compound	symmetry	functional	anisotropy constant K [MJ/m³]	magnetic anisotropy energy (MAE) [meV per magnetic atom]
CoV₅	Cmmm	r2SCAN + SOC	0.029	0.014